Calculations on rocksalt YN (Fm-3m) (-3% [001] uniaxial strain) with HSE06 yield a lowest optical phonon at the zone centre (negative if imaginary) of 147.1 cm⁻¹.
With r2SCAN, we obtain for TiSe (P63/mmc) a lowest optical phonon at the zone centre (negative if imaginary) of 170.3 cm⁻¹.